r2SCAN+rVV10 predicts that the reaction Hf(NMe2)4 → C8H23HfN4* + H* (by C-H scission; Hf(NMe2)4 = tetrakis(dimethylamido)hafnium) at a full inhibitor layer of methanesulfonic acid (bound by MeSO3H → CH3SO3* + ½ H2; 5.4 per nm²), less one molecule per cell, on Cu (111), bare (1.48 nm² of surface per supercell) (remark: not checked against measurements; the inhibitors move aside, over an unknown barrier; the reference layer relaxed to a lower form) has a ΔE_r for forming the adsorbed products from the non-interacting reactants of -1.76 eV.